Calculated properties

crystal	symmetry	theory	mean Bader effective charge Q$_B$ of Mn [e]	mean Bader effective charge Q$_B$ of Al [e]	mean Bader effective charge Q$_B$ of Se [e]	mean Bader effective charge Q$_B$ of S [e]
MnAl2SeS3	P1	r2SCAN	1.22	2.32	-1.39	-1.49